Computed values

Within HSE12, CdBeZn$_2$S$_4$ (space group R3m) (with the lattice vectors of MgBeZn$_2$S$_4$) is found to have a calculated min. direct gap of 3.432 eV.